r2SCAN predicts that an O atom (bonded to 4 In; 2.86 Å from the defect) at an O vacancy holding two H (charge +2; as one H on metal and a hydroxyl; the missing O was bonded to 2 In and 1 Zn; nearest metals Zn at 1.9 Å, In at 2.3 Å, In at 2.5 Å, Zn at 2.7 Å and In at 3.4 Å) in amorphous ternary oxide containing indium and zinc in a mole ratio of 5 to 1 (remark: not checked against measurements; a learned potential made the glass; without the cell's charged background, about 0.2 eV higher per unit of positive charge; with the core hole its sign may differ) has an initial-state ΔBE(O 1s) vs. the O mean in the defect-free film of 0.03 eV and an initial-state chemical shift of the O 1s XPS binding energy from the same atom's defect-free value of 0.00 eV.
r2SCAN predicts that an O atom (of a hydroxyl; neighbours Ga at 1.90 Å (which has 4 O), Ga at 2.24 Å (5 O), Zn at 2.28 Å (4 O); H at 0.979 Å; 0.98 Å from the defect) at interstitial H (charge +1; as a hydroxyl; nearest metals Ga at 2.4 Å, Zn at 2.5 Å, Zn at 2.5 Å, Zn at 2.7 Å and Zn at 2.7 Å) in amorphous ternary oxide containing gallium and zinc in a mole ratio of 1 to 2 (remark: not checked against measurements; a learned potential made the glass; includes a lasting rearrangement of the glass; without the cell's charged background, about 0.2 eV higher per unit of positive charge; with the core hole its sign may differ) has an initial-state ΔBE(O 1s) vs. the O mean in the defect-free film of 0.81 eV and an initial-state chemical shift of the O 1s XPS binding energy from the same atom's defect-free value of 0.93 eV.
r2SCAN gives an O atom (bonded to 1 In and 2 Ga; 3.33 Å from the defect) at an O vacancy holding one H (charge -1; as H on metal; the missing O was bonded to 1 In, 1 Ga and 1 Zn; nearest metals Ga at 1.6 Å, Zn at 1.7 Å, In at 2.5 Å, Zn at 3.2 Å and Ga at 3.2 Å) in amorphous In-Ga-Zn oxide (In:Ga:Zn = 1:2:1) (remark: not checked against measurements; a learned potential made the glass; metals trap two of the electrons, and in HSE06 such forms are almost never as stable as charge +1; without the cell's charged background, about 0.2 eV higher per unit of positive charge; with the core hole its sign may differ) an initial-state ΔBE(O 1s) vs. the O mean in the defect-free film of -0.27 eV and an initial-state chemical shift of the O 1s XPS binding energy from the same atom's defect-free value of -0.50 eV.
r2SCAN predicts that an O atom (bonded to 2 In and 1 Ga; 3.06 Å from the defect) at an O vacancy (charge +2; the missing O was bonded to 3 Ga; nearest metals Ga at 1.9 Å, Ga at 1.9 Å, Ga at 2.0 Å, Ga at 3.5 Å and Ga at 3.6 Å) in amorphous ternary oxide containing indium and gallium in a mole ratio of 1 to 5 (remark: not checked against measurements; a learned potential made the glass; without the cell's charged background, about 0.2 eV higher per unit of positive charge; with the core hole its sign may differ) has an initial-state ΔBE(O 1s) vs. the O mean in the defect-free film of -0.32 eV and an initial-state chemical shift of the O 1s XPS binding energy from the same atom's defect-free value of 0.11 eV.
r2SCAN predicts that an O atom (bonded to 2 In and 1 Ga; 3.71 Å from the defect) at an O vacancy holding one H (charge -1; as H on metal; the missing O was bonded to 2 In and 2 Ga; nearest metals Ga at 1.8 Å, In at 2.4 Å, Ga at 2.5 Å, In at 3.1 Å and In at 3.3 Å) in amorphous In-Ga-Zn oxide (In:Ga:Zn = 2:3:1) (remark: not checked against measurements; a learned potential made the glass; it may ionize in a larger cell; metals trap two of the electrons, and in HSE06 such forms are almost never as stable as charge +1; without the cell's charged background, about 0.2 eV higher per unit of positive charge; with the core hole its sign may differ) has an initial-state ΔBE(O 1s) vs. the O mean in the defect-free film of 0.01 eV and an initial-state chemical shift of the O 1s XPS binding energy from the same atom's defect-free value of 0.02 eV.
r2SCAN gives an O atom (bonded to 3 Zn; to 4 Zn without the defect; 1.65 Å from the defect) at interstitial H (charge +1; as a hydroxyl; nearest metals Zn at 2.4 Å, Zn at 2.5 Å, In at 2.6 Å, In at 2.9 Å and Zn at 2.9 Å) in amorphous ternary oxide containing indium and zinc in a mole ratio of 1 to 3 (remark: not checked against measurements; a learned potential made the glass; includes a lasting rearrangement of the glass; without the cell's charged background, about 0.2 eV higher per unit of positive charge; with the core hole its sign may differ) an initial-state ΔBE(O 1s) vs. the O mean in the defect-free film of -0.31 eV and an initial-state chemical shift of the O 1s XPS binding energy from the same atom's defect-free value of -0.03 eV.
r2SCAN gives an O atom (of a hydroxyl; neighbours Zn at 1.99 Å (which has 4 O), Zn at 1.99 Å (4 O), In at 2.49 Å (4 O); H at 0.971 Å; 0.97 Å from the defect) at interstitial H (charge -1; as a hydroxyl; nearest metals Zn at 2.4 Å, Zn at 2.4 Å, In at 2.6 Å, In at 2.7 Å and Ga at 3.1 Å) in a-InGaZnO (In:Ga:Zn = 5:1:6) (remark: not checked against measurements; a learned potential made the glass; it may ionize in a larger cell; metals trap two of the electrons, and in HSE06 such forms are almost never as stable as charge +1; without the cell's charged background, about 0.2 eV higher per unit of positive charge; with the core hole its sign may differ) an initial-state ΔBE(O 1s) vs. the O mean in the defect-free film of 0.90 eV and an initial-state chemical shift of the O 1s XPS binding energy from the same atom's defect-free value of 0.10 eV.
r2SCAN predicts that an O atom (bonded to 1 In and 2 Ga; 3.13 Å from the defect) at interstitial H (charge -1; as H on metal; nearest metals In at 1.9 Å, In at 2.3 Å, Ga at 3.0 Å, Ga at 3.1 Å and In at 3.2 Å) in amorphous In-Ga oxide (In:Ga = 2:1) (remark: not checked against measurements; a learned potential made the glass; usually not the lowest form at this charge; without the cell's charged background, about 0.2 eV higher per unit of positive charge; with the core hole its sign may differ) has an initial-state ΔBE(O 1s) vs. the O mean in the defect-free film of -0.53 eV and an initial-state chemical shift of the O 1s XPS binding energy from the same atom's defect-free value of -0.18 eV.